First-principles data

At the HSE06 on r2SCAN geometries level, an In atom (bonded to 4 O; 3.90 Å from the defect) at an O vacancy (charge +2; the missing O was bonded to 4 In; nearest metals In at 2.2 Å, In at 2.6 Å, In at 2.7 Å, In at 2.8 Å and In at 3.6 Å) in amorphous In2O3 (remark: such values missed their lab check, which had only other elements; a learned potential made the glass; includes a lasting rearrangement of the glass) shows a C_Q (e²qQ/h) of ¹¹⁵In of 296 MHz.
According to r2SCAN with semicore states, an In atom (bonded to 6 O at 2.07 to 2.38 Å) (the lower in coupling of 2 such) in non-crystalline In-Zn oxide of metal composition In:Zn = 2:1 (melt-quench model no. 7, without defects) (remark: such values missed their lab check, which had only other elements; a learned potential made the glass) has a C_Q (e²qQ/h) of ¹¹⁵In of -240 MHz.